Computed values

HSE06@PBE gives a neutral vacant sulfur site (Va_{S}) in a sheet of MoS2 (biaxial strain ε∥ = +1.5%, cell size 36 atoms) a calculated widest gap in the density of states around EF of 1.646 eV and a calculated HOMO-LUMO energy gap ΔEHL of 1.646 eV.